- ThCr2Si2-type BaRh2As2, N_i^0 center, 25-atom cell: DFT-PBEsol DOS within ~0.4 eV of E_F 0.518 states/eV per atom
- Zr3CN in R3c, #161: optB88-vdW DOS within ~0.4 eV of E_F 0.630 states/eV per atom